InHgO [Pmmm], at 15 GPa by LAK → density of states within about 0.4 eV of the Fermi energy 0.336 states/eV per atom
Sn3As4 (tin arsenide) [P63/m, hexagonal] by DFT (PBE) → density of states within about 0.4 eV of the Fermi energy 0.300 states/eV per atom, elastic stiffness coefficient c11 40.56 GPa, elastic stiffness coefficient c12 22.90 GPa, elastic stiffness coefficient c13 20.03 GPa, elastic stiffness coefficient c33 58.50 GPa, elastic stiffness coefficient c44 -1.00 GPa
ZrV3Si8 (zirconium vanadium silicide) [C222, orthorhombic], constrained to the ZrTi3Si8 lattice by DFT-LDA → density of states within about 0.4 eV of the Fermi energy 0.470 states/eV per atom
W2AlN3 (tungsten aluminum nitride) [P3m1, trigonal] by rVV10+SOC → density of states within about 0.4 eV of the Fermi energy 0.541 states/eV per atom
intermetallic Be2PdZnAl2 [Pm, monoclinic] by DFT (PBE) → density of states within about 0.4 eV of the Fermi energy 0.314 states/eV per atom
Hf3WO8 (hafnium tungsten oxide) [Cmmm, orthorhombic], (001) plane strained biaxially by -1% by DFT (PBE) (remark: doubtful) → density of states within about 0.4 eV of the Fermi energy 0.528 states/eV per atom
SbB3P4 [Amm2, orthorhombic] by rVV10 → density of states within about 0.4 eV of the Fermi energy 0.273 states/eV per atom
Mg3PdCu8 [P-4m2], +2.25% shear strain between [100] and [001] by DFT (PBEsol) → density of states within about 0.4 eV of the Fermi energy 0.354 states/eV per atom, σ_shear 1.307 GPa